crystal	space group	case	method	remark	E_surf [J/m^2]
Ni2P2O7	C2/m	(110) surface, 5.0 Å film	vdW-DF-cx	not the ground state; doubtful: it includes the strain energy of another functional's geometry	1.0
Co4 Ge4 Sn2 Y1 (001)	I-42m	film 8.3 angstroms in thickness	DFT-LDA	doubtful: it includes the strain energy of another functional's geometry	1.7
Ga3 Ge2 Ru1 Y3 (10-10)	P-62m	film 11.9 angstroms in thickness	r²SCAN	-	1.3
Cr3 V4 (010)	Cm	film 4.3 angstroms in thickness	r2SCAN+rVV10	-	3.6
Br2 I2 In2 Sn1 (001)	C2/m	film 15.0 angstroms in thickness	PET-OMat-S (machine-learned potential)	-	0.1
Al2 Cu1 Ga1 Hf3 Rh2 (010)	Amm2	film 18.5 angstroms in thickness	HSE	doubtful: it includes the strain energy of another functional's geometry	2.3
Cd1 Pb1 S1 Te1 (11-20)	R3m	film 4.2 angstroms in thickness	r²SCAN	-	0.2
As1 In5 P2 Sb2 (100)	Imm2	film 6.5 angstroms in thickness	HISS	doubtful: it includes the strain energy of another functional's geometry	0.6
Ag1 Gd1 Si1 (10-10)	P-62m	film 12.1 angstroms in thickness	HSE	doubtful: it includes the strain energy of another functional's geometry	1.5
Cu3Au-type Pt3In (311)	-	film 4.8 angstroms in thickness	SG4	doubtful: it includes the strain energy of another functional's geometry	1.9
MgPt2Si2	C2/m	(100) surface, 9.9 Å film	r²SCAN	-	1.4
Pt1 Ti2 (100)	I4/mmm	film 9.4 angstroms in thickness	EAM (force field)	-	1.8
Ca1 La4 Zn5 (110)	P4/mmm	film 10.4 angstroms in thickness	r2SCAN+SOC	doubtful: it includes the strain energy of another functional's geometry	0.8
Cd1 Hg2 S5 Zn2 (11-20)	R3m	film 4.0 angstroms in thickness	PBEsol+D3(BJ)	doubtful: it includes the strain energy of another functional's geometry	0.5
Ba1 Ir1 Zr1 (100)	P4/nmm	film 7.0 angstroms in thickness	optB88-vdW	doubtful: it includes the strain energy of another functional's geometry	1.2
Ag5 Au7 (010)	C2/m	film 4.3 angstroms in thickness	PET-OMAD-S (machine-learned potential)	-	1.3